Calculations on substitutional copper on the gold site (site 1 of 3) in Ga<sub>3</sub>Au<sub>4</sub>La<sub>2</sub>Si (space group C222) (1 out of 12) with PET-OMat-S (machine-learned potential) yield a substitution energy of 0.64 eV.

Calculations on substitutional tin on the indium site in AlInLa (space group P31m) (1 out of 9) with MACE-MPA-0 (machine-learned potential) yield a substitution energy of -0.29 eV.

With HSE06, we obtain for substitutional ruthenium on the titanium site in Cu3Au-type Pt<sub>3</sub>Ti (1 out of 8) (remark: doubtful) a substitution energy of 3.62 eV.

With AM05, we obtain for substitutional silver on the palladium site (site 3 of 3) in Pd<sub>3</sub>Fe (space group C2/m) (1 out of 24) (remark: doubtful: it includes the strain energy of another functional's geometry) a substitution energy of 0.43 eV.

With LDA, we obtain for W substituting for Al in chalcopyrite AgAlS2 (space group I-42d) (1 in 10) (remark: doubtful: it includes the strain energy of another functional's geometry) a substitution energy of 4.57 eV.

With SOGGA11, we obtain for substitutional platinum on the nickel site (site 2 of 3) in Ni<sub>5</sub>Ba<sub>6</sub>O<sub>15</sub> (space group R32) (1 out of 5) (remark: doubtful: it includes the strain energy of another functional's geometry) a substitution energy of 0.31 eV.

Calculations on substitutional gadolinium on the calcium site in Ru<sub>2</sub>Ca<sub>2</sub>O<sub>7</sub> (space group I4<sub>1</sub>/amd) (1 out of 8) with HSE06 (remark: doubtful: it includes the strain energy of another functional's geometry) yield a substitution energy of -10.70 eV.

Calculations on substitutional lead on the tin site in cobalt distannide (space group I4/mcm) (1 out of 16) with PBEsol yield a substitution energy of 0.71 eV.

Calculations on substitutional selenium on the oxygen site (next to 2 Nb) in tetragonal perovskite potassium niobate (1 out of 24) with PBEsol yield a substitution energy of 5.30 eV.

Calculations on Ag substituting for Nb in LiNbO2 (space group P63/mmc) (1 in 8) with MACE-MPA-0 (machine-learned potential) yield a substitution energy of 4.15 eV.

Calculations on substitutional aluminum on the gallium site (site 2 of 3) in SnGa<sub>4</sub>Zn<sub>3</sub>La<sub>2</sub> (space group C222) (1 out of 12) with MACE-MPA-0 (machine-learned potential) yield a substitution energy of 0.16 eV.

Calculations on substitutional indium on the aluminum site in AlPd<sub>3</sub>Sc<sub>2</sub> (space group P-3m1) (1 out of 8) with PBEsol yield a substitution energy of 0.34 eV.

Calculations on Zn substituting for Fe in HfCrFeAl (space group F-43m) (1 in 8) with r²SCAN yield a substitution energy of 1.55 eV.

Calculations on substitutional zinc on the germanium site (site 1 of 3) in Cu<sub>4</sub>La<sub>2</sub>Ge<sub>3</sub>As (space group P4mm) (1 out of 9) with PBEsol yield a substitution energy of 0.78 eV.

With MACE-MPA-0 (machine-learned potential), we obtain for substitutional nickel on the cobalt site in ThCr2Si2-type Co<sub>2</sub>LaSi<sub>2</sub> (1 out of 10) a substitution energy of -0.06 eV.

Calculations on substitutional nitrogen on the carbon site (site 2 of 3) in Mo<sub>4</sub>Ti<sub>3</sub>HfC<sub>8</sub> (space group P-1) (1 out of 24) with r²SCAN yield a substitution energy of -1.45 eV.

With r²SCAN, we obtain for substitutional sulfur on the oxygen site (4-fold site) in Ti<sub>3</sub>La<sub>4</sub>O<sub>12</sub> (space group R-3) (1 out of 24) a substitution energy of 3.65 eV.

With PBEsol, we obtain for substitutional strontium on the barium site in BaSbAs (space group P2<sub>1</sub>/m) (1 out of 8) a substitution energy of 0.21 eV.

Calculations on Ni substituting for Ru (site 1 of 2) in TiTaRu2 (space group Cmmm) (1 in 12) with HSE06 (remark: doubtful: it includes the strain energy of another functional's geometry) yield a substitution energy of 0.58 eV.

Calculations on Cu substituting for Ag in chalcopyrite AgInS2 (space group I-42d) (1 in 8) with vdW-DF3-opt2 (remark: doubtful: it includes the strain energy of another functional's geometry) yield a substitution energy of -0.20 eV.

With HSE06, we obtain for substitutional silicon on the germanium site (3-fold site) in Pt<sub>2</sub>La<sub>2</sub>Ge<sub>3</sub> (space group P2<sub>1</sub>/m) (1 out of 12) a substitution energy of 0.04 eV.

With OFR2, we obtain for substitutional tin on the zirconium site in zirconium disilicide (space group C2/c) (1 out of 10) (remark: doubtful: it includes the strain energy of another functional's geometry) a substitution energy of 4.94 eV.

With PBEsol, we obtain for substitutional oxygen on the fluorine site (site 1 of 3) in MnSrF<sub>5</sub> (space group C2/c) (1 out of 20) (remark: not the ground state) a substitution energy of 1.47 eV.

Calculations on Bi substituting for Ta in B-Ta2O5 (space group C2/c) (1 in 8) with r²SCAN yield a substitution energy of 8.33 eV.